DFT results

| Crystal | Case | Theory | Remark | R(Ni-C) in the transition-state geometry, bond broken [angstrom] | Lower bound on the imaginary frequency of the transition state [cm^-1] |
|---|---|---|---|---|---|
| adsorbate-free Ru(0001) | reaction Ni(CO)4 → Ni(CO)3* + CO* (dissociative adsorption), 1.01 nm² surface cell | r²SCAN+rVV10 | other bonds change too | 2.05 | 40 |